Calculated properties

Crystal & Symmetry & Case & Functional & Remark & Result \\
\hline
o-HfO2 & #29 & carbon–hydrogen complex (C_O–H_i), charge 0, spin 1/2, on the O site with 3 Hf at a mean 2.10 Å, about C1 symmetry, nucleus: Hf with 6 O at 2.05 to 2.27 Å and 1 C at 2.27 Å, 2.27 Å from the atom with the most spin & DD-PBE0 on HSE06 geometries & this charge is never the stable one; the electron may be partly the host's own & net spin on the atom (in its Voronoi cell) 0.037 electrons \\
Mo(110) without adsorbates & - & one impact of a neutral 50 eV Ar atom, 0° off normal, aimed 0.1 Å from the uppermost Mo, initial line of flight 0.10 Å from top Mo and 1.47 Å from Mo at depth 2.1 Å, T_sub = 0 K, depth w.r.t. the uppermost host atom (+ below, − above) & r2SCAN molecular dynamics & one trajectory, not a mean & gain in potential energy (at 0.8 fs) -0.03 eV; gain in potential energy (at 5 fs) -0.03 eV; gain in potential energy (at 9.2 fs) 0.09 eV; gain in potential energy (at 13.4 fs) 1.21 eV; gain in potential energy (at 17.8 fs) 13.94 eV; gain in potential energy (at 21.9 fs) 36.21 eV \\
In(OH)2Cl···H2O precursor complex on the gas-phase protolysis pathway to In(OH)3 + HCl & - & in the singlet electronic state & r2SCAN-D4//ωB97X-D3(BJ) & not checked against measurements & enthalpy at 298 K relative to the separated reactants -74.9 kJ/mol \\
zinc-blende ZnS(110), with one H2S for each top Zn, a third of them split into SH and H & - & band of the rock of CH3 bonded to Si (the highest in wavenumber of 3 such; 3 modes per cell) at the reacting site after the step S-H* + SiMe3(NMe2) → S-SiMe3* + HNMe2, 1.2 nm² cell & r2SCAN+rVV10 & not checked against measurements; the product may have lower forms & infrared intensity (per cell, field normal to the surface) 85 km/mol \\
alpha-Al2O3 & R-3c & C on O's site next to N on O's site, charge 0, C1 symmetry, local vibrational mode: the only one & r²SCAN & its lab check passed, but had no case like this & harmonic wavenumber 955 cm-1; harmonic wavenumber (¹³C in place of ¹²C at the defect's C) 933 cm-1; harmonic wavenumber (¹⁵N in place of ¹⁴N at the defect's N) 951 cm-1 \\
GaN & - & manganese–scandium complex (Mn_Ga–Sc_Ga), charge -1, spin 5/2, about Cs symmetry, nucleus: Sc with 4 N at 2.02 to 2.07 Å, part of the defect, 3.2 Å from the atom with the most spin & r2SCAN on HSE06 geometries & not checked against measurements & quadrupole coupling eQVzz/h of ⁴⁵Sc 7.98 MHz \\
Al2SiO5 in non-crystalline form & - & one Kr atom, at one cell's bottleneck, in a ring of 4 Al, 2 Si and 6 O atoms, centred 1.93 Å from the nearest atom of the undisturbed glass, closest contact Kr to O 2.62 Å & rev-vdW-DF2 on r2SCAN+rVV10 geometries & not checked against measurements; a learned potential made the glass; bonds of the glass change; one of the path's saddles is unconfirmed, so the barrier may be too low & barrier to permeation (highest point of the easiest path through the glass, relative to the free gas) 3.33 eV; barrier to diffusion (highest point of the easiest path through the glass, relative to the lowest site) 2.67 eV \\
aqueous etching of the Si–O linkage of the cluster Si(OH)3-OB(OH)2, modelling borosilicate glass, by two HF molecules & - & 3 more waters included explicitly, 1 mol dm⁻³ etchant with its components already associated, proceeds associatively & r2SCAN-D4/SMD//B3LYP-D4 & this method missed its lab check; in ωB97M-V/SMD it lies below a neighboring minimum, so is no barrier from that side & Gibbs energy of the second transition state relative to the separated reactants (H transfer, 25 °C) 21.1 kJ/mol \\
N2H4 adsorbed on the (211) face of iridium already covered with 1.6 cyclopentadienyl ligands per square nanometer & - & in-plane cell area 1.82 nm² & r2SCAN+rVV10//rev-vdW-DF2 & the same calculation in rev-vdW-DF2 missed its lab check on clean surfaces; the clean surface's cell may differ in width & change in adsorption energy from the clean surface (positive if weaker) 0.47 eV \\
orthorhombic P & #64 & black-phosphorus type, lattice parameters a < c < b, tensile strain along [100] with other stresses relaxed & r2SCAN+rVV10 & past the first instability in r2SCAN+rVV10 & strain energy (at 22.5% tensile strain) 274.5 meV/atom; strain energy (at 25% tensile strain) 322.3 meV/atom; strain energy (at 27.5% tensile strain) 369.5 meV/atom; strain energy (at 30% tensile strain) 415.0 meV/atom \\
uncovered (0001) face of ruthenium & - & band of the rock of CH3 bonded to Si (mixed with the rock of CH3 bonded to Ru and Si; the lower in wavenumber of 2 such; one mode per cell) at the reacting site before the step SiMe3* → SiMe2* + Me* (earlier: SiMe3(NMe2) dissociates at its bond to NMe2), in-plane cell area of 1.0 nm² & r2SCAN+rVV10 & such values missed their lab check in r2SCAN+rVV10 & harmonic wavenumber 709 cm-1 \\
MgO & - & gold incorporated on the magnesium sublattice, charge +1, spin 1, about Oh symmetry, nucleus: Au with 6 O at 2.17 Å, part of the defect and with the most spin & HSE & - & net spin on the atom (in its Voronoi cell) 0.915 electrons; net s spin on the atom (in its PAW sphere) -0.026 electrons; net p spin on the atom (in its PAW sphere) -0.027 electrons; net d spin on the atom (in its PAW sphere) 0.948 electrons \\
cubic C & #227 & oxygen–tin complex (O_C–Sn_C), charge +1, spin 1/2, about Cs symmetry, nucleus: O with 2 C at 1.45 Å and 1 Sn at 1.88 Å, part of the defect, 2.09 Å from the atom with the most spin & HSE & - & net p spin on the atom (in its PAW sphere) 0.051 electrons \\
bimolecular gas-phase addition step H2S + OsO4 → OsO3(OH)(SH) & - & - & ωB97M-V//ωB97X-D3(BJ) & not checked against measurements & activation enthalpy at 298 K (from separated reactants, singlet path) 122.4 kJ/mol \\
amorphous Ga-Zn oxide (Ga:Zn = 5:1) & - & O atom (bonded to 3 Ga; 2.47 Å from the defect) at an O vacancy with two H 2.7 and 4.2 Å away (charge +2; as one H on metal and a hydroxyl; the missing O was bonded to 3 Ga; the metals nearest to the vacant site are Ga at 2.0 Å, Ga at 2.1 Å, Ga at 2.4 Å, Ga at 2.8 Å and Ga at 3.4 Å) & r²SCAN & such values missed their lab check; a learned potential made the glass & quadrupole coupling C_Q of ¹⁷O 5.51 MHz; field-gradient asymmetry η 0.26 \\
F-43m BP host with tellurium incorporated at 1.56% of the phosphorus lattice positions (6.7×10²⁰ cm⁻³) & - & periodic charge-neutral doping, pristine r2SCAN lattice constants, SOC not included & LAK on r2SCAN geometries & the same calculation in HSE06 missed its lab check & Fermi level above the valence band edge 1.913 eV; optical effective mass of the electrons 0.379 m_e; unscreened plasma energy 1.56 eV \\